Calculated properties

[transition-state theory on r2SCAN+rVV10 (no better than guessing on published processes)] bare Cu(111) versus α-cristobalite SiO2(101) with 4.9 OCH3 per nm², initial uptake of HfCl4 with no inhibitor, precursor at 10 Pa (remark: this method missed its lab check on sticking probabilities; first steps on ideal surfaces, not a film's selectivity; the limits are for a further step that takes 1 s or no time; this approach missed its lab check on selectivity; uptake on methoxylated cristobalite may be too high): lower limit of log10 of the uptake rate on Cu(111) over that on methoxylated cristobalite (150 °C) = 7.7, lower limit of log10 of the uptake rate on Cu(111) over that on methoxylated cristobalite (250 °C) = 4.3, lower limit of log10 of the uptake rate on Cu(111) over that on methoxylated cristobalite (350 °C) = 2.0, upper limit of log10 of the uptake rate on Cu(111) over that on methoxylated cristobalite (150 °C) = 24.5, upper limit of log10 of the uptake rate on Cu(111) over that on methoxylated cristobalite (250 °C) = 23.4, upper limit of log10 of the uptake rate on Cu(111) over that on methoxylated cristobalite (350 °C) = 22.7